GeClF3 [Cmc2_1], under 3 GPa / MS0 (remark: doubtful) / hole effective mass (harmonic mean over directions) 2.947 m_0
CuAlTe2 [P4_2/m] / PBEsol / hole effective mass (harmonic mean over directions) 0.604 m_0 / G_VRH 4.55 GPa / Hill-averaged Young's modulus 12.03 GPa / C11 18.67 GPa / C12 14.67 GPa